DFT results

| compound | space group | case | theory | remark | result |
|---|---|---|---|---|---|
| an adatom of Sb on free-standing monolayer 1T-PtS2 | - | - | r2SCAN+rVV10 | such values missed their lab check | acceptor level (0/-) above Ev 1.30 eV; acceptor level (0/-) below Ec 0.76 eV; (0/-1) transition level referenced to vacuum -5.38 eV |
| an adatom of Al on free-standing monolayer 1T-ZrS2 | - | - | HSE06 | such values missed their lab check | double donor level (2+/+) above Ev 1.06 eV; double donor level (2+/+) below Ec 1.00 eV; (+2/+1) transition level referenced to vacuum -6.05 eV |
| 2H-tungsten(IV) selenide | No. 194 | Ge-on-W substitution | DD-RSH-CAM | - | double acceptor level (-/2-) above Ev 0.89 eV; double acceptor level (-/2-) below Ec 0.62 eV |
| baddeleyite (zirconium(IV) oxide) | - | Nb-on-Zr substitution | G0W0@r2SCAN + r2SCAN relaxation energies | less sure for a partly filled d or f shell; the host's gap may be too narrow; not converged with the cell's size; not checked against measurements | donor level (+/0) above Ev 3.91 eV |
| wurtzite gallium mononitride | - | Cu-on-Ga substitution, net spin 2 μB at charge 0 and 1 μB at charge -1 | r²SCAN | this method missed its lab check | acceptor level (0/-) above Ev 0.93 eV; acceptor level (0/-) below Ec 1.43 eV |
| rutile MgF2 | P42/mnm | N on F's site | HSE06 | a charge may not be stable; the host's gap may be too narrow | triple donor level (3+/2+) above Ev 2.14 eV; triple donor level (3+/2+) below Ec 7.32 eV; double donor level (2+/+) above Ev 2.36 eV; double donor level (2+/+) below Ec 7.10 eV; donor level (+/0) above Ev 2.59 eV; donor level (+/0) below Ec 6.87 eV |
| an adatom of Ag on free-standing monolayer 2H-MoSe2 | - | - | HSE06 | the defect holds the carrier little better than the perfect sheet does; such values missed their lab check | acceptor level (0/-) above Ev 2.11 eV; acceptor level (0/-) below Ec -0.14 eV; (0/-1) transition level referenced to vacuum -3.61 eV |
| tellurantimony (diantimony tritelluride) | - | Cl-on-Te substitution, on the 3a site with 6 Sb neighbours at a mean 3.17 Å | DD-RSH-CAM + a hydrogenic model with r2SCAN's band mass | an unsure finite-size correction; spin-orbit coupling matters here, and is left out; this method missed its lab check | donor level (+/0) above Ev 0.28 eV; donor level (+/0) below Ec 0.00 eV |